Computed values

With PBE, we obtain for CuBiSrSe3 [Cmcm, no. 63] a me* of 0.27 m_e.
With r2SCAN, we obtain for TiHfSr2O6 [Amm2, no. 38] (strained +1.5% in shear between [001] and [100]) a me* of 1.95 m_e.
With LDA, we obtain for GeBi2Sb2I2 [R-3m, no. 166] a me* of 0.11 m_e.
With MS2, we obtain for M'-YTaO4 [P2/c] (at 15 GPa) a me* of 1.78 m_e.
Calculations on TiHfLaKO6 [F-43m, no. 216] (pressure: 6 GPa) with r2SCAN+rVV10 (remark: doubtful) yield a me* of 0.64 m_e.
Calculations on Sb4GaVO10 [Cm, no. 8] (biaxially strained by -0.8% in the (001) plane) with LDA (remark: doubtful) yield a me* of 3.07 m_e.
Calculations on MgCd3S2Se2 [P3m1, no. 156] with PBEsol+U yield a me* of 0.12 m_e.
Calculations on Mg5S3Se2 [R3m, no. 160] with LDA yield a me* of 0.21 m_e.
Calculations on TiZr3O8 [I-42m, no. 121] with PBE (remark: doubtful) yield a me* of 2.72 m_e.
Calculations on SnHfO4 [P21/m, no. 11] with LDA yield a me* of 0.42 m_e.
Calculations on Mg2ScSe3F [P-6m2, no. 187] with PBEsol yield a me* of 0.66 m_e.
Calculations on calcite-type ZnCO3 (pressure: 10 GPa) with optB88-vdW yield a me* of 0.74 m_e.
Calculations on GeSi6 [R3m] with GFN1-xTB (tight binding) yield a me* of 0.37 m_e.
With PBE, we obtain for CuYF2Cl2 [P4mm, no. 99] a me* of 0.43 m_e.
With PBE+D3(BJ), we obtain for 1T-HfS2 [P-3m1, no. 164] (-1% strain applied along the [1-100] axis) (remark: doubtful) a me* of 0.52 m_e.
Calculations on a freestanding sheet of MoWS3Se (+1.6% in-plane uniaxial strain perpendicular to the shortest lattice vector) with r2SCAN yield a me* of 0.37 m_e.
Calculations on BaCaTiSnO6 [I-4] with PBE yield a me* of 0.72 m_e.
With LDA, we obtain for SiCN2H5BrCl2 [Pmm2, no. 25] (pressure: 2 GPa) a me* of 0.25 m_e.
With optB88-vdW, we obtain for CuK2As [Cmcm, no. 63] (pressure: 3 GPa) a me* of 0.37 m_e.
Calculations on Ca2SrF6 [P-3m1, no. 164] with PBE yield a me* of 0.54 m_e.
With PBE, we obtain for SnZrSr2O6 [I4/m, no. 87] a me* of 0.49 m_e.
Calculations on SnGe3SeTe3 [Cm, no. 8] with PBE (remark: doubtful: the gap is so narrow that the bands may be inverted) yield a me* of 0.21 m_e.
With AM05, we obtain for HfSrSe3 [P4mm, no. 99] (remark: doubtful: the gap is so narrow that the bands may be inverted) a me* of 0.21 m_e.
With LDA, we obtain for AlInScN3 [C2/m, no. 12] a me* of 0.75 m_e.
With RPBE, we obtain for La4O4SSe [P2/m] (remark: doubtful) a me* of 1.11 m_e.
Calculations on Cs2AgSbCl6 double perovskite [Fm-3m] (+2% biaxial strain in the (110) plane) with PBEsol yield a me* of 0.35 m_e.
Calculations on Sn3HfS8 [R-3m, no. 166] (biaxially strained by +1.5% in the (0001) plane) with r2SCAN yield a me* of 0.43 m_e.
Calculations on rhombohedral TaBiBa2O6 (biaxially strained by -3% in the (0001) plane) with r2SCAN yield a me* of 0.53 m_e.
Calculations on a freestanding sheet of GaInS2 (-0.5% in-plane biaxial strain) with PBEsol yield a me* of 0.22 m_e.
With vdW-DF-cx, we obtain for B2NP [C2/m, no. 12] a me* of 0.28 m_e.
Calculations on GeZrO4 [P21/m, no. 11] (+2% strain along [010], no Poisson relaxation) with PBE yield a me* of 1.17 m_e.
With GLLB-SC, we obtain for BiAgCs2Cl6 double perovskite a me* of 0.38 m_e.